First-principles data

Task: estimate the rev-vdW-DF2 result for the reaction CH3NH2* → CH3* + NH2* on Ru(10-15).
Answer: C–N distance in the transition state, breaking bond 1.98 Å, imaginary frequency of the transition state (magnitude, rigid slab) 686 cm⁻¹, net adsorbate charge at the transition state from Bader analysis -0.09 e and ZPE correction to E_a,fwd -0.14 eV